Crystal; Space group; Method; Result
CsKCeF6; P-31c, trigonal; r2SCAN meta-GGA; "principal EFG component Vzz at the Cs site 2.10 ×10²¹ V/m²; cesium electric field gradient (EFG) asymmetry parameter 0.00; Cs quadrupolar coupling magnitude 0.174 MHz; highest nuclear quadrupole resonance frequency of cesium 0.037 MHz; principal EFG component Vzz at the K site 1.66 ×10²¹ V/m²; potassium electric field gradient (EFG) asymmetry parameter 0.00"
Y6ZnSe4; Cmcm, orthorhombic; r2SCAN+rVV10; "Y 4d contribution to N(EF) in states per eV per Y atom 1.02; Zn 3d contribution to N(EF) in states per eV per Zn atom 0.025; Se 4p contribution to N(EF) in states per eV per Se atom 0.080"